Helium interstitial at the 30-degree C-core basal-plane Shockley partial in SiC (carborundum) in P63mc (4H polytype, Burgers vector 1/3⟨1-100⟩, line along ⟨11-20⟩, glide plane (0001), core structure: glide set, with its core atoms paired along the line, one defect per 12.3 Å of line) was studied in r²SCAN, where its dNN(He), bulk, q = 0 equals 2.01 Å, its Lowdin charge of He, bulk defect in charge state 0 equals 0.11 e and its ΔV_rel (bulk, q = 0) equals 3.5 Å3.